Calculated properties

La3Si2O8Cl (C2/c, No. 15), V_La migration, ion charge: 3, path: the easiest that leads in all three directions
functional: r²SCAN on a learned potential's paths
migration energy for three-dimensional diffusion: 2.80 eV

C49 TiSi2 (Cmcm), Si migration by the interstitial mechanism, path: the easiest that leads in all three directions
functional: r²SCAN on a learned potential's paths
migration energy for three-dimensional diffusion: 1.82 eV